Calculated properties

According to r2SCAN, the Ga(2p) photoemission peak of tetragonal silver thiogallate (reference: gallium, in space group 64) has a binding energy from the valence band top of 1116.95 eV, a binding energy shift of 0.55 eV, an initial state part of the shift of -0.48 eV and a screening part of the shift of 1.03 eV.
According to r2SCAN, the Mg(2p) photoemission peak of Ge1 Mg2 P4 Sn1 (space group I-4) (reference: magnesium, in space group 194) has a binding energy from the valence band top of 49.05 eV, a binding energy shift of -0.45 eV, an initial state part of the shift of -1.38 eV and a screening part of the shift of 0.92 eV.
According to HSE06, the Sr(3d5/2) photoemission peak of SrNb2O6 (strontium metaniobate) (space group P-31m) has a binding energy from the valence band top of 129.06 eV.
At the HSE06 level, the Ca(2p3/2) photoemission peak of cubic pyrochlore calcium pyroniobate shows a binding energy from the valence band top of 343.34 eV.
At the r2SCAN level, the O(1s) photoemission peak of larnite (dicalcium silicate) (reference: IrO2, in space group 136) shows a binding energy from the valence band top of 528.56 eV, a binding energy shift of -1.44 eV, an initial state part of the shift of -3.88 eV and a screening part of the shift of 2.44 eV.
At the HSE06 level, the Cu(2p3/2) photoemission peak of spinel Cu2GeO4 shows a binding energy from the valence band top of 929.22 eV.
At the HSE06 level, the O(1s) photoemission peak of Ag2GeO3 (silver metagermanate) (space group P2_12_12_1) shows a binding energy from the valence band top of 528.38 eV.
According to r2SCAN, the Se(3d) photoemission peak of ordered ZnTe0.125Se0.875 (space group F-43m) (reference: 2H-NbSe2, in space group 194) has a binding energy from the valence band top of 53.62 eV, a binding energy shift of 0.52 eV, an initial state part of the shift of -0.23 eV and a screening part of the shift of 0.75 eV.
At the r2SCAN level, the Mg(2p) photoemission peak of B3 magnesium sulfide (reference: magnesium, in space group 194) shows a binding energy from the valence band top of 48.72 eV, a binding energy shift of -0.78 eV, an initial state part of the shift of -2.46 eV and a screening part of the shift of 1.68 eV.
At the r2SCAN level, the Al 2p core level of AlPS4 (space group P-42c) (reference: aluminium, in space group 225) shows a binding energy from the valence band top of 73.18 eV, a binding energy shift of 0.48 eV, an initial state part of the shift of -0.93 eV and a screening part of the shift of 1.42 eV.
At the r2SCAN level, the Si(2p) photoemission peak of low quartz (silica) (reference: silicon, in space group 227) shows a binding energy from the valence band top of 99.91 eV, a binding energy shift of 1.12 eV, an initial state part of the shift of -1.61 eV and a screening part of the shift of 2.73 eV.
According to r2SCAN, the As(3d) photoemission peak of finnemanite (Pb5As3O9Cl) (reference: arsenic, in space group 166) has a binding energy from the valence band top of 41.57 eV, a binding energy shift of -0.13 eV, an initial state part of the shift of -1.48 eV and a screening part of the shift of 1.35 eV.
At the r2SCAN level, the S(2p) photoemission peak of P2 S6 Zr1 (space group P4_2/m) (reference: 2H-TaS2, in space group 194) shows a binding energy from the valence band top of 161.10 eV, a binding energy shift of 0.29 eV, an initial state part of the shift of -0.44 eV and a screening part of the shift of 0.73 eV.
At the r2SCAN level, the O 1s core level of GaAl7O12 (space group R-3) (reference: IrO2, in space group 136) shows a binding energy from the valence band top of 528.64 eV, a binding energy shift of -1.36 eV, an initial state part of the shift of -4.02 eV and a screening part of the shift of 2.66 eV.
At the r2SCAN level, the O(1s) photoemission peak of Li4 Nb1 O12 Ta3 (space group R3) (reference: IrO2, in space group 136) shows a binding energy from the valence band top of 527.64 eV, a binding energy shift of -2.36 eV, an initial state part of the shift of -3.86 eV and a screening part of the shift of 1.50 eV.
According to r2SCAN, the Ge(3d) photoemission peak of monoclinic copper germanium sulfide (reference: germanium, in space group 227) has a binding energy from the valence band top of 30.68 eV, a binding energy shift of 1.32 eV, an initial state part of the shift of 1.35 eV and a screening part of the shift of -0.03 eV.